First-principles data

## AlCu2Ti3 [P4/mmm], neutral hydrogen interstitial, 24-atom supercell, referenced to the pure elements
AM05 results
remark: doubtful: it includes the strain energy of another functional's geometry
formation energy: -0.37 eV

## TlLaSSe [R3m], (11-20) surface plane, 4.3 Å thick film
HSE results
theoretical band gap: 3.17 eV

## Ru2NbTi [P4/mmm], neutral vacancy on the niobium sublattice, 32-atom supercell, referenced to the pure elements
MS-B86bl results
remark: doubtful: it includes the strain energy of another functional's geometry
formation energy: 1.42 eV

## GeSiO4 [Cmmm], (010) surface plane, 12.3 Å thick film
r2SCAN+D3(BJ)-ATM results
electron affinity: 4.95 eV

## Hf2Cu2Ga [P4/mbm], neutral Cu vacancy, 30-atom cell, from the pure elements
BEEF-vdW results
remark: doubtful: it includes the strain energy of another functional's geometry
formation energy: 1.02 eV

## TaSc8 [I4/mmm]
GGA-PBEsol results
remark: without LO-TO splitting
highest zone-center phonon: 221 cm⁻¹

## W2Ti2CN [I-4m2], (100) surface plane, 4.2 Å thick film
vdW-DF results
density of states within about 0.2 eV of the Fermi level: 0.744 states/eV per atom

## Ac4K3CsCl16 [R-3m]
HSE results
theoretical band gap: 5.15 eV

## SiO2 [C2/m], bromine-for-oxygen substitution (site 4 of 8), 1 of 24 replaced
HSE results
lattice constant a: 10.20 Å
lattice constant b: 15.15 Å
lattice constant c: 8.886 Å
mean distance from the doped site to its 2 nearest neighbours: 2.571 Å
change in volume per atom: -2.559 %

## GaCuPt2Sr [I-4m2], (100) surface plane, 4.2 Å thick film
GGA-PBEsol results
density of states within about 0.2 eV of the Fermi level: 0.426 states/eV per atom

## Cu4MnSc5 [P4/mmm], (110) surface plane, 9.0 Å thick film
BEEF-vdW results
remark: doubtful
magnetic moment: 0.25 μB per atom

## Y4La3CaC16 [I4mm]
PET-OMAD-S (machine-learned potential) results
formation energy: -0.05 eV per atom